When a thin film exposing the (0001) face of elemental ruthenium (thickness t ≈ 13 Å) is calculated with DFT (PBEsol), the density of states within about 0.2 eV of the Fermi level is 0.974 states/eV per atom.
When a (110) slab of CuW (P4/mmm) (3.7 Å thick) is calculated with DFT (PBEsol), the density of states within about 0.2 eV of the Fermi level is 0.586 states/eV per atom.
We ran HSEsol on Mg_Si (site 2 of 7) in Ge3Si7 (Cm) (substituted fraction x = 1/21) and found that its calculated gap between filled and empty levels is 0.000 eV.
We ran rigid-ion Morse (force field) on Ti2SiGeO8 (Immm) and found that its bulk modulus is 258 GPa.
We ran PBE0@PBE on a 2D sheet of Na2H6SnO6 (R-3) (1L) and found that its ionization energy is 7.8 eV.
We ran HSE06@PBE on a (11-20) slab of HfSiC2 (P3m1) (8.3 Å thick) and found that its calculated smallest direct gap is 1.532 eV.
When Pb_Ag in rock-salt silver monochloride (substituted fraction x = 1/16) is calculated with SevenNet-0 (machine-learned potential), the substitution energy is -1.0 eV.
We ran r2SCAN meta-GGA on the (110) surface of zinc-blende GaAs (F-43m) (12.2 Å film) and found that its ionization energy is 5.2 eV. In the lab, it shows an ionisation energy of 5.5 eV (zinc blende, single crystal, (110) face, cleaved in UHV).